First-principles data

1. 4H-SiC (space group P63mc), In on Si's site, 4H polytype, hexagonal (h) Si site, charge -1: DFT-PBEsol (remark: from a small supercell, whose images affect the defect strongly) separation between the indium atom and each of its 3 nearest carbon atoms 2.10 Å, In–C bond-stretching force constant (3 nearest C neighbours) 11.1 eV/Å², distance between In and its 4th closest C neighbour 2.12 Å, bond-stretching force constant k between In and its 4th closest C atom 10.1 eV/Å²
2. amorphous SiO2 with 4.1 OH per nm², bis(ethylcyclopentadienyl)ruthenium adsorbed on a full inhibitor layer of methanesulfonic acid (bound by MeSO3H + OH* → CH3SO3* + H2O; 3.4 per nm²), 1.45 nm² cell: transition-state theory on ωB97M-V//r²SCAN+rVV10 (remark: not checked against measurements; one patch of a glass that a learned potential made; the slab has a lower form; with estimated vibrations) activation energy for molecular desorption from the Arrhenius equation at 250 °C 0.76 eV, log10 of the rate constant for non-dissociative desorption in s⁻¹ at 150 °C 9.2, log10 of the rate constant for non-dissociative desorption in s⁻¹ at 250 °C 10.9, log10 of the rate constant for non-dissociative desorption in s⁻¹ at 350 °C 12.1
3. clean (001) surface of monoclinic HfO2, ordered monolayer of the alcohol C18H38O (R-OH → RO* + H*, R = octadecyl, H* on a surface anion): r²SCAN+rVV10 on rev-vdW-DF2 geometries (remark: this kind of calculation missed its lab check) coverage Γ with the lowest energy per adsorbed molecule (2.53 or 3.79) 2.53 molecules/nm²
4. β-Ga2O3 (space group C2/m), vacancy of Ga, on the Ga site with 4 O neighbours at a mean 1.84 Å, net spin 2 μB at charge -1 and 1 μB at charge -2, in a metastable form at charge -2: DD-r²SCAN + one-dimensional multiphonon theory with HSE06 coupling (remark: one charge is never the lowest (negative U); the host also self-traps holes; from an extrapolated curve; other routes probably dominate; such values missed their lab check badly, and real capture can be far faster) direct multiphonon hole capture cross-section at room temperature, charge state -2 4.2e-20 cm²
5. gas-phase reaction InH2(iBu) → InH3 + Me2C=CH2: transition-state theory on ωB97M(2)//PBE0-D3(BJ) (remark: not checked against measurements) log10 of the high-pressure-limit rate constant in s⁻¹ at 200 °C -1.6, log10 of the high-pressure-limit rate constant in s⁻¹ at 300 °C 1.0, log10 of the high-pressure-limit rate constant in s⁻¹ at 400 °C 2.8
6. unsupported 5-cation-layer (111) slab cleaved from ferroelectric o-ZrO2 (Pca21), spontaneous polarization along c, positive termination gains 1 Cl⁻ and negative termination gains 1 H⁺, both per 46 Å²: r²SCAN+rVV10 (remark: not checked against measurements; sensitive to the arrangement of H) vacuum-level shift on going from the negatively to the positively polarised face 1.27 eV, ionization energy shift with respect to the bare film (referenced to the bulk band edge, average of both faces) -0.33 eV
7. AlNi (space group Pm-3m), crystal surface cut parallel to the (6 -1 1) plane, unreconstructed, vicinal to Al-ended (100), lowest-energy edge termination in PBEsol at midway chemical potentials, whose least coordinated atom is Al with 7 neighbours, with 1 fewer Al atom per period than the crystal and its terraces would have: DFT-PBEsol (remark: not checked against measurements) work function 4.17 eV
8. α-Al2O3 (space group R-3c), Ti at an interstitial site (Ti_i): DD-RSH-CAM (remark: the guest may have taken a host atom's site) shortest Ti–O bond length, q = +4 1.80 Å, shortest Ti–O bond length, q = +3 1.91 Å